Calculated properties

compound; space group; case; theory; remark; result; measured
RhCu8; I4/mmm; -; PBEsol; -; "density 9.72 g/cm³; energy above competing phases 16 meV/atom; states at Fermi level 0.42 per eV per atom"; -
Cd4 S1 Se2 Te1; I-42m; (001) surface plane; r²SCAN+rVV10; -; surface energy 0.56 J/m2; -
Ga1 Ge5 Mn6 Sc1; P-6m2; -; r2SCAN; -; "largest atomic moment 2.54 μB; magnetisation 0.00 T; size of the spin polarisation at Fermi level 0.00 %; lead of parallel spins over the best other order -10 meV per magnetic atom"; -
rock-salt lithium iodide; -; -; HSE06; -; calculated band gap 5.27 eV; band gap 6.1 eV (rock salt, mostly low-temperature values)
Co17 Hf2; R-3m; -; r2SCAN; -; volume 11.9 Å³/atom; -
B3 Li1 S6 Sr1; Cc; -; diffusion Monte Carlo on cohesion (with LDA's fixed nodes, against r²SCAN+rVV10); -; correction by diffusion Monte Carlo to the cohesive energy -0.11 eV per atom; -
Cu1 Li1 Te1; F-43m; -; the relaxation of a second structure type (r²SCAN); -; calculated functional's gap in the ZrBeSi-type form 1.07 eV; -
full-Heusler ScAu₂Al; -; (331) surface plane; LDA; -; work function 4.51 eV; -
Ge1 Rb1 S3 Tl1; C2/m; -; G0W0 from r²SCAN; -; "least direct gap by G0W0 from r2SCAN 3.64 eV; excess of the least direct gap over the band gap by G0W0 from r2SCAN 0.38 eV"; -
Th2Zn17-type Sm₂Fe₁₅Al₂; -; (11-23) surface plane; r2SCAN; -; surface energy 1.90 J/m2; -
Ga4 Mn3; C2/m; -; r2SCAN; -; bulk modulus 78 GPa; -
K2Sn2S5; C2/c; -; G0W0 from r²SCAN, before the exciton; -; calculated band gap by G0W0, before the exciton 2.78 eV; -
As2 S6 Sn1; R3; -; r²SCAN+rVV10; -; "density 3.52 g/cm³; energy above competing phases 130 meV/atom; cohesive energy 3.26 eV/atom"; -
Hf1 Mn1 Ni4; F-43m; -; r2SCAN; -; net magnetic moment 0.82 μB/atom; -
Pd1 Sn4; Ccce; -; phonons alone in PBEsol, at 300 K; -; mean free path of electrons at 300 K 8.6 nm; -
Ca1 F6 Ni2; P-31m; -; r²SCAN+U; the magnetic order is undecided; net magnetic moment 0.44 μB/atom; -